alpha-calcium fluoride, scandium replacing calcium by r²SCAN with HSE06 band edges (remark: less sure for a partly filled d or f shell; a charge may not be stable; the host's gap may be too narrow; this method missed its lab check) → (0/2-) level relative to the valence band maximum 9.20 eV, (0/2-) level's depth below the conduction band minimum 0.25 eV
a-Si₃N₄ surface at coverages of 4.3 nm⁻² for NH₂ and 4.3 nm⁻² for NH, etch step (*N)2SiF2 + H2O(g) → (*N)SiF2(OH) + *NH (H2O breaking the Si-N back bond; once the site has reacted with 1 HF), at the Si that starts bonded to F at 1.59, F at 1.60, N at 1.72 and N at 1.73 Å, whose 1.72 Å bond breaks, 1.16 nm² cell by r²SCAN+rVV10 (remark: not checked against measurements; its edge-sharing tetrahedra may be unusually reactive; one patch of a glass that a learned potential made; one site of one small amorphous model; the surface is metastable, as it has a lower form) → product energy minus the sum of the isolated reactant energies -0.48 eV
α-quartz silica, copper replacing silicon, charge -1, spin 1, about C2 symmetry, nucleus: Cu with 4 O at 1.81 to 1.82 Å, part of the defect and with the most spin by DD-PBE0 on HSE06 geometries (remark: transition-metal guests' couplings missed their lab check; much of the isotropic part may be the PAW potential's error; the orbital term is left out, and may be large) → A_iso(⁶³Cu) -301 MHz
sulfur–tantalum neutral-atom pair in isolation, lowest electronic state found, spin-unrestricted by scalar-relativistic r²SCAN → number of unpaired electrons (n_α − n_β) at r = 0.6 Å 1, number of unpaired electrons (n_α − n_β) at r = 0.7 Å 1, number of unpaired electrons (n_α − n_β) at r = 0.8 Å 1, number of unpaired electrons (n_α − n_β) at r = 0.9 Å 1, number of unpaired electrons (n_α − n_β) at r = 1 Å 1, number of unpaired electrons (n_α − n_β) at r = 1.1 Å 1
CH₃NH₂* → CH₃* + NH₂* on Ni/Si-terminated NiSi(111) by optB88-vdW//rev-vdW-DF2 (remark: the same calculation in rev-vdW-DF2 missed its lab check) → activation energy from the adsorbed reactant 1.64 eV, transition-state energy relative to the gas-phase reactant 0.19 eV
HfZrO4 (P-1), La on Zr's site, an ordered alloy by r²SCAN with HSE06 band edges (remark: this method missed its lab check) → maximum stable charge state, q_max 1 e, lower limit of the stable charge states -1 e
ZrO₂ in the polar orthorhombic Pca2_1 structure with Mo replacing 12.5% of the cations and 6.25% of the cation sites left empty for charge compensation, stress-free, one quasi-random Zr26Mo4O64 cell by HSE06 (remark: not checked against measurements; the polar phase is strongly distorted) → calculated energy gap (counting any defect levels) 3.7 eV
CoSi2 (Fm-3m), fluorite-type structure, in shear on (001) along [110], other stresses relaxed by r²SCAN (remark: past the first instability in r2SCAN) → strain normal to the shear plane at 14% shear strain -1.4 %
non-crystalline In–Ga–Zn oxide with [In]:[Ga]:[Zn] = 5:1:6, Ga atom (bonded to 4 O; 3.30 Å from the defect) at interstitial H (charge -1; as a hydroxyl; nearest metals Zn at 2.4 Å, Zn at 2.5 Å, In at 2.6 Å, In at 2.6 Å and In at 3.1 Å) by r²SCAN (remark: such values missed their lab check; a learned potential made the glass; it may ionize in a larger cell; metals trap two of the electrons, and in HSE06 such forms are almost never as stable as charge +1; includes a lasting rearrangement of the glass) → ⁷¹Ga C_Q 24.8 MHz, EFG tensor asymmetry 0.25
the gas-phase reaction Mo(iPr-amd)3 + NH3 → Mo(NH2)(iPr-amd)2 + HiPr-amd, iPr-amd: N,N'-diisopropylacetamidinato by transition-state theory on ωB97M(2)//PBE0-D3(BJ) (remark: not checked against measurements; the saddle lies below the separated products; a ground state's spin is unsure; the barrier from the reactants' complex may be much higher) → log10(k_obs/s⁻¹) under pseudo-first-order conditions, 100 Pa co-reactant, 200 °C -2.9, log10(k_obs/s⁻¹) under pseudo-first-order conditions, 100 Pa co-reactant, 300 °C -0.9, log10(k_obs/s⁻¹) under pseudo-first-order conditions, 100 Pa co-reactant, 400 °C -0.5
fcc iridium (Fm-3m, no. 225), vacancy-assisted diffusion of substitutional palladium on iridium sites, path: the lowest for long-range travel by PBEsol (remark: this method missed its lab check) → minimum eigenvalue of ΔP_ij = P_ij(saddle) − ⟨P_ij(ground state)⟩, averaged over orientations, P being the elastic dipole tensor (positive for expansion) -1.4 eV, second-largest eigenvalue of the migration dipole tensor P_sad − ⟨P_gs⟩, ground state averaged over its orientations, positive sign for dilation 5.4 eV, max. principal value of the migration dipole tensor, transition state minus orientational average of the ground state (> 0 for expansion) 20.3 eV
non-crystalline In–Ga–Zn oxide with [In]:[Ga]:[Zn] = 1:2:1, O atom (bonded to 3 In and 1 Ga; 3.67 Å from the defect) at interstitial H (charge +1; as a hydroxyl; nearest metals In at 2.7 Å, Ga at 2.9 Å, In at 2.9 Å, Ga at 3.2 Å and Ga at 3.3 Å) by r²SCAN (remark: such values missed their lab check; a learned potential made the glass; includes a lasting rearrangement of the glass; the sign means little, as η is near 1) → NQCC C_Q for ¹⁷O 4.18 MHz, EFG tensor asymmetry 0.93
bare Ru(0001), surface Ru atom (bonded to H and 9 Ru, and to 2 C of the adsorbate; 0.1 Å above the adsorbate-free surface's top heavy atom) beside intact adsorbed 3-hexyne, coverage 0.99 per nm² by RPBE ΔSCF on r²SCAN+rVV10 geometries (remark: its lab check passed, but had no case like this) → ruthenium 3d5/2 electron binding energy below the Fermi level after calibration against a single experimental peak 279.81 eV, ΔE_B(Ru 3d5/2) relative to the substrate line -0.18 eV
asymmetric CSL boundary of fcc Cu with an F interstitial, Σ75, 52.2°, (3 -4 0)/(2 -11 10), site ranked 33 of 62 from the most stable by a learned potential, 1.04 solute atoms per nm² by r²SCAN (remark: the solute changed the boundary's structure) → minimum F–Cu separation 2.00 Å, q_Bader(F solute) -0.76 e, Voronoi polyhedron volume of the F impurity 11.6 Å^3
reduced-density amorphous InGaZnO₄ (ρ = 5.53 g cm⁻³), O atom (bonded to 1 In, 1 Ga and 1 Zn; 2.89 Å from the defect) at interstitial H (charge -1; as H on metal; nearest metals Zn at 1.7 Å, In at 1.9 Å, Ga at 3.1 Å, Ga at 3.4 Å and Zn at 3.4 Å) by r²SCAN (remark: such values missed their lab check; a learned potential made the glass; usually not the lowest form at this charge) → NQCC C_Q for ¹⁷O 5.11 MHz, EFG tensor asymmetry 0.53
Al₇BN₈ (Cm, no. 8), tantalum replacing boron, an ordered alloy by HSE06 → d_NN(Ta–N) at q = -1 2.13 Å, off-centre displacement of the Ta atom at charge -1 0.35 Å, d_NN(Ta–N) at q = -2 2.06 Å, off-centre displacement of the Ta atom at charge -2 0.37 Å
Si substituting for Al at the metastable form of the coincidence interface of IrAl(110) with O-terminated α-quartz SiO2(0001), substituting on the most open Al site, one solute atom per 1.27 nm², matched at 10:6 surface cells, rotated by 0°, SiO2 strained by 1.4% and -0.6% by r²SCAN (remark: not checked against measurements; an idealized interface, with no sites tried inside the SiO2; the partner has distorted; the clean interface may be only metastable; the host has moments that may be an artifact) → E_seg vs. substitutional solute in bulk IrAl (E_seg < 0: segregation favored) -0.99 eV
C₂H₂ adsorbed on the Al/Ni-terminated NiAl(110) surface by detailed balance with unit sticking on rev-vdW-DF2 (remark: this method missed its lab check on binding energies) → log10(k_d/s⁻¹) for desorption at 200 °C -5.3, log10(k_d/s⁻¹) for desorption at 300 °C -1.4, log10(k_d/s⁻¹) for desorption at 400 °C 1.3
hydroxylated (-111) surface of monoclinic ZrO₂ with 4.5 bridging OH groups per nm², surface Zr atom (bonded to 6 O, and to B of the adsorbate; 1.5 Å below the adsorbate-free surface's top heavy atom) beside reacted B2H6 (rearranged), coverage 0.75 per nm² by r²SCAN on r²SCAN+rVV10 geometries (remark: other products may be lower) → atoms-in-molecules (AIM) charge on Zr in the ground state 2.64 e, Bader charge of Zr with the core hole (hole charge included) 2.68 e
gas-phase reaction Sc(OH)3 → Sc(OH)2 + OH by PBE0-D3(BJ) (remark: not checked against measurements) → bond dissociation enthalpy, ΔH_298 509.6 kJ mol⁻¹, entropy of reaction, ΔS_rxn (T = 298 K, P = 1 bar) 139 J/(mol K)
hydroxylated monoclinic HfO₂ (-111) facet with 2.3 terminal OH and 2.3 μ-OH groups per nm², surface Hf atom (bonded to 6 O, and to O of the adsorbate; 1.8 Å below the adsorbate-free surface's top heavy atom) beside intact adsorbed MoO2Cl2, coverage 0.76 per nm² by PBEsol ΔSCF on r²SCAN+rVV10 geometries (remark: its lab check passed, but had no case like this; less sure for a transition metal in a compound) → ΔE_B(Hf 4f7/2) relative to the substrate line 0.07 eV
NbP (niobium phosphide) (I4₁md, no. 109), free-standing (112) nanofilm (thickness 0.44 nm), 4 atomic layers, unlike faces with the top one Nb-terminated, 300 K, current along [1-10] by PBEsol + non-self-consistent spin-orbit coupling on rescaled r²SCAN geometries (remark: not checked against measurements; very sensitive to the Fermi level) → ballistic electrical conductance per unit width with a rigid -0.2 eV shift of the Fermi level 2.53 G₀/nm, ballistic electrical conductance per unit width with a rigid -0.1 eV shift of the Fermi level 1.55 G₀/nm, ballistic electrical conductance per unit width with a rigid +0.1 eV shift of the Fermi level 1.27 G₀/nm, ballistic electrical conductance per unit width with a rigid +0.2 eV shift of the Fermi level 2.30 G₀/nm
bcc W(110)/hcp Ti(0001) (2 ML)/bcc W(110) junction, listed from the bottom up, matched at 15:14:15 surface cells, strained by up to 1.3%, close-packed rows parallel by r²SCAN (remark: this method missed its lab check; an idealized interface; a layer is distorted or partly rebuilt) → adhesion energy of the Ti/upper W interface 5.16 J/m2
asymmetric 43.2° grain boundary (5 -8 4)/(-10 -2 1) (Σ35) in fluorite AuAl2 by PBEsol (remark: not checked against measurements) → grain boundary energy per unit area 0.93 J/m2